DFT results

(01-12) surface of GaF3 with one extra GaF3 unit, ligand transfer F* + SiCl2(CH3)2 → Cl* + SiFCl(CH3)2, which hands Cl to the added Ga atom (originally bonded to 6 F), in-plane supercell area: 2.01 nm2; r2SCAN+rVV10 (remark: not checked against measurements; includes a rearrangement after desorption; the product has a lower form); desorption energy of the gaseous product: -0.09 eV
(2×1)-reconstructed Si(100) surface with each dimer atom capped by a single F, etch step (*Si)2(*SiF)SiF → the surface without it + SiF2(g) (SiF2 leaving, with its neighbour's F; doped with P; P in place of a subsurface Si, two bonds from the site), lateral cell size: 1.18 nm²; HSE06-D3(BJ)//r2SCAN+rVV10 (remark: r2SCAN+rVV10 missed its lab check on desorption; for the first to leave a perfect terrace; for very heavy doping, and the dopant's effect is uncertain by about 0.1 eV; its electronic state is in doubt); desorption energy of the gaseous product: 0.33 eV